We ran r2SCAN+rVV10 on a 2-atom Al cluster on monolayer MoSe2 (lowest form found, unreacted with the surface) (remark: this method missed its lab check) and found that its binding energy per atom relative to isolated adatoms (positive = bound) is 0.19 eV, its adatom detachment energy (one atom, final state an isolated adatom) is 0.38 eV, its formation energy per atom relative to the bulk metal is 2.16 eV and its average binding energy per atom of the supported cluster, free-atom reference (positive = bound) is 1.58 eV.
We ran PBEsol on r2SCAN geometries on vacancy-mediated migration of Ir in TaN in #189 (substitutional on the Ta site, paired with V_Ta) (remark: not checked against measurements; activation energies built on it missed their lab check) and found that its diffusion barrier along [001] is 3.63 eV, its upper bound on the 3D migration barrier is 4.89 eV and its highest saddle-point energy for solute jumps, relative to the most stable solute–vacancy pair is 1.16 eV.
We ran LAK on r2SCAN geometries on an In atom (bonded to 5 O; 2.47 Å from the defect) at an O vacancy (charge 0; the missing O was bonded to 2 Ga and 1 Zn; nearest metals Ga at 1.5 Å, Zn at 1.8 Å, In at 2.5 Å, Ga at 3.0 Å and Zn at 3.2 Å) in amorphous In-Ga-Zn oxide (In:Ga:Zn = 2:3:1) (remark: such values missed their lab check, which had only other elements; a learned potential made the glass; the sign means little, as η is near 1) and found that its nuclear quadrupole interaction constant C_Q(¹¹⁵In) is -307 MHz.
When the reaction RhCl(CO)2* → Rh(CO)2* + Cl* on Rh(211) precovered with 7.5 NH per nm² (1.07 nm² cell) is calculated with RPBE//rev-vdW-DF2 (remark: the layer rearranges into a higher form than its reference, and a lower one may exist), the apparent activation barrier, referenced to the gas-phase reactant is -1.36 eV.
When the reaction HCOOH* → HCO* + OH* on Mo(321) precovered with 5.4 I per nm² (1.11 nm² cell) is calculated with r2SCAN+rVV10//rev-vdW-DF2 (remark: the same calculation in rev-vdW-DF2 missed its lab check on clean surfaces' barriers; the layer rearranges into a higher form than its reference, and a lower one may exist; any barrier to entering the layer is left out), the apparent activation barrier, referenced to the gas-phase reactant is -0.41 eV.
We ran rev-vdW-DF2 on the band of the antisymmetric Si-H stretch of SiH3 bonded to Ge (2 modes per cell) at the reacting site after the step SiH4(g) → SiH3* + H* (at the two atoms of one dimer (bare Ge and bare Ge)) on otherwise Cl-covered Ge(001)-2×1 (2.6 nm² cell) (remark: the product may have lower forms) and found that its intensity-weighted centroid of the harmonic frequencies is 2192 cm⁻¹.
We ran r2SCAN ΔSCF on r2SCAN+rVV10 geometries on a Si atom (bonded to H and 3 N) of intact adsorbed SiH(NMe2)3 on hydroxylated monoclinic ZrO2(-111), with 4.5 bridging OH per nm² (coverage 0.75 per nm²) (remark: its lab check passed, but had no case like this; a bond of the surface opens) and found that its E_B(Si 2p3/2) (adsorbate-free surface E_vac = 0, calibrated to one experimental line) is 106.43 eV.
When O trapped at a vacancy of C in Ti3SiC2 in P63/mmc (O next to 6 Ti, including the vacancy's formation, O taken from H2O with release of H2, removed C referred to the pure element) is calculated with PBEsol on rescaled r2SCAN geometries (remark: not checked against measurements), the energy of solution ΔE_sol (ZPE not included) is -1.01 eV and the solution energy with zero-point vibrational energy (ZPVE) evaluated at the r2SCAN level is -1.23 eV.
We ran r2SCAN on HSE06 geometries on Si on Hf's site next to a vacancy of O in HfSiO4 in I41/amd (charge +1, spin 1/2, about Cs symmetry, nucleus: O with 1 Si at 1.63 Å and 2 Hf at 2.20 to 2.23 Å, 1.63 Å from the atom with the most spin) (remark: this charge is never the stable one; in a test radical the isotropic part was over 25% off the all-electron value) and found that its a_iso(¹⁷O) is -70.4 MHz and its anisotropic ¹⁷O hyperfine coupling constant b (A∥ = a + 2b) is -14.8 MHz.
We ran r2SCAN on r2SCAN+rVV10 geometries on an Al atom (bonded to C and 2 Cl, and to 3 Cu of the surface) of intact adsorbed AlMeCl2 on bare (111)-oriented copper surface (adsorbate coverage of 1.14 per nm²) and found that its Al Bader charge (ground state) is 2.18 e, its net Bader charge of the core-ionized aluminum atom, core-hole charge included is 1.65 e and its Bader electrons gained by the adsorbate upon core-hole creation (overestimates the charge transfer) is 1.21.
We ran transition-state theory on RPBE with r2SCAN+rVV10's prefactor on an individual H atom on the (110) surface of Ag (remark: the same calculation in r2SCAN+rVV10 missed its lab check on barriers; only a scale, as the barrier is under 3 kT) and found that its hopping rate per path in the easiest direction at 400 °C is 1.5e+12 s⁻¹.
We ran PBEsol on rescaled r2SCAN geometries (VASP) on interstitial Li at the coherent twin boundary on (111) in BAs in F-43m (a rotation twin, charge +1, relative to its lowest site in the bulk on the polar fault's lower-energy side) (remark: not checked against measurements; uncertain by about 0.005 eV from the potential step across the fault) and found that its site energy at 2.4 Å from the fault center toward the cation face, next to 4 B is 0.018 eV and its relative energy of the site coordinated by 4 B, 3.1 Å from the fault centre towards the anion-terminated face is -0.001 eV.
When beryllium-doped InAlP2 (P-4m2) with [Be_Al] = 1.4×10²¹ cm⁻³ (12.5% of that sublattice) (ordered-alloy model without spin-orbit coupling, periodic arrangement of neutral dopant atoms, undoped bulk r2SCAN cell dimensions) is calculated with LAK on r2SCAN geometries (remark: the same calculation in HSE06 missed its lab check), the calculated energy gap change due to doping, between the band edges of host character is -0.012 eV.
When Ti on Al's site in wurtzite AlN in P63mc (neutral, 1 unpaired electron, averaged over directions) is calculated with HSE06 (partly with r2SCAN force constants) + T-matrix and Boltzmann transport (remark: the same calculation in r2SCAN missed its lab check; leaves out scattering by the defect's spin or reorientation), the defect concentration for a 10% reduction in lattice thermal conductivity at 300 K is 4.6e+18 per cm³ and the defect concentration for a 50% reduction in lattice thermal conductivity at 300 K is 8.7e+19 per cm³.
We ran optB88-vdW//rev-vdW-DF2 on the reaction SiH3CH3* → CH3* + SiH3* on Ru/Si-terminated CsCl-type RuSi(110) precovered with 7.2 Cl per nm² (cell cross-section 0.97 nm^2) (remark: the same calculation in rev-vdW-DF2 missed its lab check on clean surfaces' barriers; the barrier may be too high, as the path starts above the reactants' lowest state; the surface itself rearranges; the layer rearranges into a higher form than its reference, and a lower one may exist) and found that its apparent activation barrier, referenced to the gas-phase reactant is 0.65 eV and its transition-state destabilization relative to the clean surface, both energies referenced to the gas (positive = less stable) is 0.76 eV.
We ran harmonic transition-state theory on r2SCAN+rVV10//rev-vdW-DF2 on the decomposition of surface-bound HCHO to surface-bound CH2 and O on Ru(0001) with 2.0 coadsorbed CH2CHCHCH2 per nm² (cell cross-section 1.02 nm^2) (remark: the same calculation in rev-vdW-DF2 missed its lab check on clean surfaces' barriers; any barrier to entering the layer is left out) and found that its base-10 logarithm of the reaction probability per incident gas molecule at 300 °C, if not blocked by the layer is 0.0.
When gaseous SnMe(NH2)2 (name: diamido(methyl)tin) is calculated with binary-encounter-Bethe (BEB) theory on Hartree-Fock orbitals with an ωB97M-V threshold (remark: this method missed its lab check), the peak electron-impact total ionization cross section (TICS) is 12.2 Å².
When O bound to the W vacancy in W2C in #162 (O with 3 W and 1 C neighbors) is calculated with r2SCAN (remark: rough, from a coarse k-mesh), the relaxation volume ΔV_rel is 0.3 Å^3.
When interstitial O atom in the vicinity of the a-La2O3/a-SiO2 interface (2.0 Å into the amorphous SiO2 from interface 1, bonded to 1 La + 1 O + 1 Si at charge 0, bonded to 2 Si at charge -2) is calculated with HSE06 (remark: one site in one model; a metastable level; includes a wider rearrangement of the stack; the defect moves or rebonds away from this site; its depth differs with its charge; this method missed its lab check), the Fermi level above the amorphous La2O3 VBM at which charge states -1 and -2 have equal formation energy is 0.04 eV, the (-1/-2) charge transition level below the CBM of amorphous La2O3 is 4.68 eV, the Fermi level above the amorphous SiO2 VBM at which charge states -1 and -2 have equal formation energy is 2.08 eV and the (-1/-2) charge transition level below the CBM of amorphous SiO2 is 5.40 eV.
We ran rev-vdW-DF2//r2SCAN+rVV10 on the reaction H2O(g) → OH* + H* (dissociative adsorption; OH goes to the Sn atom and H to the Ge atom) at neighbouring atoms of two dimers in one row (bare Ge and bare Sn) on clean (001) surface of germanium with 2×1 periodicity (periodic surface cell, 2.56 nm²) (remark: not checked against measurements) and found that its energy of adsorption before reaction, with negative values for bound states is -0.52 eV and its reaction energy with the separated reactants as the zero of energy, to the product is -0.41 eV.
We ran r2SCAN+rVV10 on r2SCAN geometries on a single interstitial Ru atom in a-TiSi2O6 (charge state 0, averaged over the lowest-energy site in each cell) (remark: not checked against measurements; a learned potential made the glass) and found that its solution energy with respect to elemental bulk Ru is 3.36 eV and its solution energy relative to a free Ru atom is -3.31 eV.
We ran LDA on r2SCAN+rVV10 geometries on a shorted capacitor of polar (Pca21) Hf0.5Zr0.5O2 (001) between W(110) electrodes (8 cation planes thick, ordered alloy, bcc W strained to fit the film, abrupt single-domain model, polarization counted from cubic fluorite, with Sc in place of all the outermost cations and 1/2 O removed for each outermost cation at its top interface) (remark: not checked against measurements) and found that its Δ[(φ_n,top + φ_n,bottom)/2] between polarization states (up − down) is -1.00 eV and its energy difference between the two polarisation directions (upward minus downward) is -0.38 J m⁻².
We ran r2SCAN on a P atom occupying a Te lattice site in zinc-blende CdTe in #216 (charge -1, atom: Te with 4 Cd at 2.83 to 2.90 Å, 4.6 Å from the defect) and found that its net Bader charge on Te in the ground state is -0.60 e and its shift in the QTAIM atomic charge of Te from its value in the defect-free crystal is 0.00 e.
When an O atom (bonded to C, and to Ti of the surface) of intact adsorbed acetic acid on pristine anatase TiO2(101) (adsorbate coverage of 0.86 per nm²) is calculated with r2SCAN ΔSCF on r2SCAN+rVV10 geometries, the E_B(O 1s) (adsorbate-free surface E_vac = 0, calibrated to one experimental line) is 537.93 eV, the O 1s core-level shift with respect to the substrate line is 2.34 eV, the O 1s XPS shift due to initial-state effects, measured from the substrate's own peak is 0.58 eV and the screening component of the substrate-referenced oxygen 1s binding-energy shift is 1.76 eV.
When interstitial O near the interface of Al2O3 on cation-terminated In0.5Ga0.5As(001) (9.0 Å into the In0.5Ga0.5As from interface 2, the lower cation-terminated (001) face of In0.5Ga0.5As against Al2O3, bonded to 1 As + 1 Ga at charge 0, bonded to 2 Ga + 2 In at charge -2, Fermi level at the VBM of In0.5Ga0.5As, against O2 molecules) is calculated with r2SCAN (remark: one site in one model; not checked against measurements), the defect formation energy E_f for q = 0 is -1.22 eV.
When a defect pair of antisite C on the Si sublattice and a Cl atom occupying a C lattice site in 4H-SiC in #186 (4H polytype, charge 0, spin 1/2, on the hexagonal site of C and the quasi-cubic site of Si, about Cs symmetry, nucleus: Si with 4 C at 1.88 to 1.89 Å, 2.65 Å from the atom with the most spin) is calculated with r2SCAN on HSE06 geometries, the Voronoi spin population of the atom is 0.054 electrons.
We ran LDA on r2SCAN+rVV10 geometries on a polar o-phase (Pca21) Hf0.5Zr0.5O2 (111) layer between two grounded Pt (111) contacts (6 cation planes thick, ordered alloy, fcc Pt strained to fit the film, abrupt single-domain model, polarization counted from cubic fluorite, with La in place of all the outermost cations and 1/2 O removed for each outermost cation at its top interface, at the bottom electrode) (remark: the same calculation in r2SCAN+rVV10 missed its lab check; an electrode reconstructed; includes any change in the interface's bonding) and found that its electron barrier with polarization pointing away from the electrode minus that with it pointing toward the electrode is 0.10 eV.
We ran DD-PBE0 on HSE06 geometries on a defect pair of a substitutional Au atom and a vanadium interstitial in Si-I (charge -1, spin 3/2, about C3v symmetry, nucleus: Si with 4 Si at 2.32 to 2.43 Å and 1 V at 2.49 Å, 2.49 Å from the atom with the most spin, mean of 3 alike) (remark: sensitive to the k-mesh) and found that its Voronoi spin population of the atom is 0.087 electrons.
We ran rev-vdW-DF2 on the band of the rock of CH2 bonded to two C (mixed with the rock of CH3 bonded to C; one mode per cell) at the reacting site after the step N-H* + Ru(EtCp)(dmpd) → N-Ru(EtCp)* + Hdmpd (dmpd = 2,4-dimethylpentadienyl) on (0001) surface of β-Si3N4 bearing 6.0 NH2 and 6.0 NH per square nanometer (supercell cross-section 1.5 nm²) (remark: such values missed their lab check in r2SCAN+rVV10; the product may have lower forms) and found that its harmonic vibrational frequency is 775 cm⁻¹.
We ran RPBE on r2SCAN geometries on Hf impurity in NbN in #187 (chemical-potential range limited by precipitation of the pure elements or by vacancies forming spontaneously, without other compounds as competing phases) (remark: the same calculation in r2SCAN missed its lab check) and found that its activation energy for Nb-vacancy-mediated diffusion at equilibrium under Nb-rich conditions, referenced to the most stable site is 5.69 eV and its N-rich equilibrium activation enthalpy of diffusion via V_Nb, with its most stable site as the zero of energy is 3.78 eV.
We ran PBEsol on perovskite BaTiO3 with 1 Ba replaced by Sr and 1 Ti by Hf in a supercell of 8 formula units (one quasirandom cell at its zero-stress lattice parameters, R3m space group, pseudocubic axes ordered a ≤ b ≤ c) (remark: not checked against measurements) and found that its lattice constant a is 4.004 Å, its lattice parameter b is 4.004 Å, its unit cell parameter c is 4.004 Å, its formula unit volume V_fu is 64.20 Å^3, its average bond angle at anions shared by neighboring octahedra is 173.0 degrees and its greatest deviation of any interaxial angle from 90° is 0.2 degrees.
When the band of the symmetric Si-C stretch of CH3 bonded to Si (mixed with the motion of the slab's own bonds; one mode per cell) at the reacting site after the step O-H* + SiMe3(OEt) → O-SiMe2(OEt)* + CH4 on amorphous SiO2 with 4.1 OH per nm² (1.5 nm² cell) is calculated with r2SCAN+rVV10 (remark: one small patch, and a learned potential made the glass; the product may have lower forms), the mean bond distance of the stretching bonds is 1.845 Å and the Cartesian harmonic force constant k coupling the two atoms along their bond is 16.3 eV/Å².